Crystal  Case  Functional  Remark  Result
monoclinic ZrO2  aluminum dopant on a zirconium site next to a chlorine dopant on an oxygen site (Al_Zr–Cl_O), charge -1, spin 1/2, on the O site with 3 Zr at a mean 2.09 Å, about C1 symmetry, nucleus: Al with 5 O at 1.82 to 2.03 Å and 1 Cl at 2.33 Å, part of the defect, 4.64 Å from the atom with the most spin  r2SCAN on HSE06 geometries  the isotropic part lacks core polarization  isotropic ²⁷Al hyperfine coupling a -0.28 MHz; axial ²⁷Al hyperfine coupling b (A∥ = a + 2b) 0.07 MHz
adsorbate-free Co(0001) surface  ordered monolayer of the phosphonic acid C10H6F17O3P (R-PO(OH)2 → RPO3H* + ½ H2, R = 1H,1H,2H,2H-perfluorodecyl), surface density 3.17 molecules per nm², 1 in each cell  rev-vdW-DF2  not checked against measurements; uncertain by about 0.2 μB  change in the ferromagnetic slab's spin moment on coating 0.0 μB per molecule